Calculated properties

Formula; Case; Theory; Minimum S-Ir distance [Å]; S solute Bader net charge [e]; Grain boundary expansion relative to the clean boundary, measured along the boundary normal [Å]
S-doped Σ5 (001) twist grain boundary of fcc Ir; substituting for Ir, 1.35 solute atoms per nm²; r2SCAN meta-GGA; 2.22; -0.25; 0.01